formula	space group	method	remark	result
Nb6OsPt	Pm-3	r2SCAN meta-GGA	-	colour CIELAB (L*) 85; colour CIELAB (a*) -1; colour CIELAB (b*) 3; colour CIELAB (C*) 3
HgInGaTe4	I-4	r2SCAN+rVV10	-	calculated band gap 1.1 eV
BaPt	P6_3/mmc	r2SCAN meta-GGA	-	interband ε2 (3 eV) 7.1; interband ε2 (5 eV) 8.2
Sr2VO4	Pna21	r2SCAN+U	-	electron mass (along b) 4.7 m_e; electron mass (along c) 31 m_e
Y6CuS5	C2/m	r2SCAN meta-GGA	-	reflectance (450 nm) 31 %; reflectance (550 nm) 52 %; reflectance (633 nm) 57 %; reflectance (650 nm) 58 %
BaIrPdGa2	P4/nmm	r2SCAN meta-GGA	-	plasma frequency 4.01 eV; rms Fermi velocity 4.84 ×10⁵ m/s; resistivity times mean free path 15.5 ×10⁻¹⁶ Ω m²; lowest plasma frequency 2.95 eV; highest plasma frequency 4.45 eV; resistivity times mean free path along best axis 12.8 ×10⁻¹⁶ Ω m²
Cs2BeF4	Pnma	HSE06 hybrid DFT	-	calculated least direct gap 9.13 eV; calculated band gap with spin-orbit coupling 9.06 eV
C18H20CuN6O8	P-1	r2SCAN+rVV10	-	volume 9 Å³/atom
Zr2InN	R-3m	r2SCAN meta-GGA	-	elastic constant (C11) 258 GPa; elastic constant (C12) 63.5 GPa; elastic constant (C13) 94.1 GPa; elastic constant (C33) 236 GPa; elastic constant (C44) 72.5 GPa; elastic constant (C14) 28.2 GPa
Ba3Ir4Zn2	C2/m	r2SCAN meta-GGA	metallic, and in good metals electrons carry most of the heat	bulk over shear modulus 3.17; longitudinal sound speed 3.36 km/s; transverse sound speed 1.58 km/s; mean sound speed 1.78 km/s; Debye temperature 183 K; minimum lattice thermal conductivity 0.43 W/(m K)
ThH2Br2	R-3m	r2SCAN+rVV10	-	electron mass (in the ab plane) 1.5 m_e
WPt9In2	P4/mmm	r2SCAN meta-GGA	-	nearest neighbours (Pt–Pt) 2.73 Å; nearest neighbours (W–Pt) 2.73 Å; nearest neighbours (Pt–In) 2.81 Å
Na2MgUSe4	P2/m	r2SCAN+rVV10	-	formation energy -1.5 eV/atom
SrYScTe4	P2/m	r2SCAN+rVV10	-	nearest neighbours (Sc–Te) 2.90 Å; nearest neighbours (Y–Te) 3.08 Å; nearest neighbours (Sr–Te) 3.26 Å
LaCr2C2	Fddd	r2SCAN meta-GGA	-	volume 13 Å³/atom
MgPdPtAg	Pmmm	r2SCAN meta-GGA	-	bulk modulus 142 GPa
ZnTaNbO6	P2_12_12	r2SCAN meta-GGA	-	cohesive energy with spin-orbit coupling 6.32 eV/atom
C10H8CdN6Se2	P21/c	r2SCAN+rVV10	-	electron mass (along b) 2.1 m_e; electron mass (at 19° from the normal to the ab plane) 36 m_e; electron mass (at 19° from a) 50 m_e
C34H20F4O2	P-1	r2SCAN+rVV10	-	mean Bader basin volume (C) 10.2 Å³; mean Bader basin volume (H) 6.3 Å³; mean Bader basin volume (O) 12.1 Å³; mean Bader basin volume (F) 16.1 Å³
Ti4C3Sb	P63/mmc	r2SCAN meta-GGA	-	shear modulus 119 GPa; Young's modulus 294 GPa; Poisson ratio 0.24; density 5.83 g/cm³; hydrostatic bulk modulus 187 GPa; universal anisotropy index 0.01
TaMo2	P4/mmm	r2SCAN meta-GGA	-	formation energy -0.2 eV/atom
Tl2Bi2SnS6	P-31m	r2SCAN+rVV10 shifted to the HSE06 gap	-	refractive index at 589 nm (across c) 3.47; refractive index at 589 nm (along c) 3.68
Sm(NO3)3·6H2O	P-1	r2SCAN+rVV10	-	electron density of states mass 9.5 m_e; effective density of conduction states at 300 K 7.3e+20 per cm³; distance to the next conduction band 0.05 eV; hole mass 39 m_e; hole density of states mass 16 m_e; effective density of valence states at 300 K 1.7e+21 per cm³
MgMn2C	P6_3/mmc	r2SCAN meta-GGA	-	unscreened plasma energy of free electrons 2.83 eV; least unscreened plasma energy over polarisations 1.44 eV; lowest plasmon 12.06 eV; plasmonic quality −ε1/ε2 at 633 nm 0.03; sunlight absorbed by an opaque piece 46 %; daylight through a 10 nm film 31 %